Calculated properties

[r2SCAN] ordered Sn0.25Ge0.25Si0.5O2 in P3, at 4 GPa (remark: doubtful): m_h* (harmonic average over directions) = 1.531 m0
[LDA] Cd5Zn2S7 in R3m: m_h* (harmonic average over directions) = 0.307 m0
[SCAN] ordered PbHf0.5Ti0.5O3 in R3m: m_h* (harmonic average over directions) = 0.631 m0
[mBJ] ordered Na0.5Li0.5YSe2 in Cm, on the lattice of NaLiY2S4: m_h* (harmonic average over directions) = 0.510 m0
[PBEsol] LiCrS2 in C2/m: m_h* (harmonic average over directions) = 1.528 m0, polycrystalline shear modulus in the Voigt-Reuss-Hill approximation = 45.17 GPa, Young's modulus E in the Hill approximation = 110.6 GPa, largest local spin magnetic moment μ_spin = 2.656 μB, VRH Poisson's ratio = 0.225, isotropic aggregate V_P = 6.094 km s⁻¹ [measured: LiCrS2 (P-3m1): ordered moment = 2.26 μB (for Cr, powder neutron diffraction)]
[PBE+D3(BJ)] ordered WS1.25Se0.75 in Cm, +0.5% uniaxial strain along [001]: m_h* (harmonic average over directions) = 0.694 m0, elastic strain energy = 0.287 meV per atom, uniaxial stress (+ tensile, − compressive) = 1.095 GPa
[PBE] Pb2SnTiO6 in Pmm2, +4.5% shear strain between [100] and [001] (remark: doubtful): m_h* (harmonic average over directions) = 0.693 m0
[PBEsol] wurtzite CuCl in P63mc: m_h* (harmonic average over directions) = 0.787 m0 [measured: CuCl (F-43m): hole mass = 2 m_e]
[GLLB-SC] beta-quartz SiO2, -3% biaxial strain in the (10-10) plane (remark: doubtful): m_h* (harmonic average over directions) = 3.795 m0
[AM05] GaAl3N4 in C2/m, +2% biaxial strain in the (001) plane: m_h* (harmonic average over directions) = 0.581 m0
[vdW-DF2] AlTaO4 in I-4m2: m_h* (harmonic average over directions) = 2.801 m0
[PBE] Na2SnTeO6 in R-3: m_h* (harmonic average over directions) = 3.173 m0